- CdMgSSe (Pmm2): PBE enthalpy of formation -0.97 eV/atom
- BiNiWO6 (C2/m): PBE+U enthalpy of formation -1.64 eV/atom
- fluorite-type PtGa2: PBEsol enthalpy of formation -0.55 eV/atom
- Au2HgGeS4 (No. 121): PBE (remark: doubtful: it includes the strain energy of another functional's geometry) enthalpy of formation -0.07 eV/atom
- rock-salt AlAs (Fm-3m): PET-OMat-S (machine-learned potential) enthalpy of formation -0.19 eV/atom; vs experimental value: AlAs (zincblende, F-43m): formation enthalpy -116.3 kJ/mol (300 K)
- pyrochlore Lu2Zr2O7 (No. 227): PBEsol enthalpy of formation -3.47 eV/atom
- Cu4WO4 (No. 139): LDA enthalpy of formation -0.99 eV/atom
- Ba2GaTaO6 (Fm-3m): PBEsol enthalpy of formation -2.88 eV/atom
- AlGaNAs (No. 8): LAK (remark: doubtful: it includes the strain energy of another functional's geometry) enthalpy of formation -0.37 eV/atom
- Ag3Pd3Sb2 (I-4m2): AM05 (remark: doubtful: it includes the strain energy of another functional's geometry) enthalpy of formation -0.20 eV/atom
- In4AlGaAs6 (No. 21): PET-OMAD-S (machine-learned potential) enthalpy of formation -0.24 eV/atom
- TaNb (Pm-3m): PBEsol enthalpy of formation 0.00 eV/atom